First-principles data

Compound & Case & Method & Remark & Shortest Pt–Pt bond length [Å] & Longest Pt-Pt bond distance [Å] & Surface–adsorbate Pt–C bond length [Å] \\
\hline
adsorbate-free Pt (111) facet & surface Pt atom (bonded to 9 Pt, and to C of the adsorbate; 0.1 Å above the adsorbate-free surface's top heavy atom; one of 3 alike) beside the adsorbed product of the step Pt(MeCp)Me3 → C9H15Pt* + H* (Pt(MeCp)Me3 dissociates at a C-H bond of the ring's methyl), areal coverage of 0.94 per square nanometer & r2SCAN+rVV10 & the program warned about the relaxation's electronic state; the product may have lower forms & 2.74 & 2.90 & 2.30 \\